Computed values

α-cristobalite SiO2(101) with 4.9 single silanols per nm², band of the Hf-O stretch of OH bonded to Hf (the highest in wavenumber of 3 such; one mode per cell) at the reacting site after the step O-HfCl(OH)2* + H2O → O-Hf(OH)3* + HCl (earlier: HfCl4 binds at O-H and loses Cl as HCl, then H2O replaces the grafted group's Cl with OH, releasing HCl (twice)), 1.6 nm² cell by r²SCAN+rVV10 (remark: not checked against measurements; the product may have lower forms; less sure, as it couples to atoms that were held) → out-of-plane IR intensity per cell 98 km/mol